compound & system & functional & remark & bond dissociation energy at 0 K [eV] \\
\hline
splitting of MnCl(g) into atomic manganese and atomic chlorine & - & B2GP-PLYP-D3(BJ)//ωB97X-D3(BJ) & not checked against measurements & 3.41 \\
the gas-phase dissociation CH2=CHCN → C2H3 + CN & parent molecule: acrylonitrile & PBE0-D3(BJ)//ωB97X-D3(BJ) & not checked against measurements & 5.80 \\
the gas-phase dissociation ZnH(SH) → ZnH + SH & - & PBE0-D3(BJ)//ωB97X-D3(BJ) & not checked against measurements & 3.60 \\
gas-phase dissociation Al(C5Me5)Me2 → AlMe2 + C5Me5 & - & ωB97M-V//ωB97X-D3(BJ) & not checked against measurements & 3.40 \\
cleavage of the HfH–Cl bond in gas-phase HfHCl & - & r2SCAN-D4//ωB97X-D3(BJ) & not checked against measurements & 5.32 \\
cleavage of the InF2–H bond in gas-phase InHF2 & - & B2GP-PLYP-D3(BJ)//ωB97X-D3(BJ) & not checked against measurements & 2.82 \\
gas-phase dissociation BCl3(py) → BCl3 + pyridine & py: pyridine & B2GP-PLYP-D3(BJ)//ωB97X-D3(BJ) & not checked against measurements & 1.15 \\
gas-phase dissociation AlH(tBu) → Al(tBu) + H & - & ωB97M-V//ωB97X-D3(BJ) & not checked against measurements & 1.88 \\